Simulation summary

With r2SCAN+rVV10, we obtain for the reaction AlEt3 → AlEt2* + Et* (AlEt3 = triethylaluminium) at a full inhibitor layer of aniline (bound by aniline → C6H6N* + ½ H2; 2.0 per nm²) on clean W(110) (surface cell area 1.48 nm²) a q_B(reacting W, TS) from Bader charge analysis of 0.15 e, a q_B(reacting Al, TS) from Bader charge analysis of 2.38 e and a q_B(reacting C, TS) from Bader charge analysis of -0.69 e.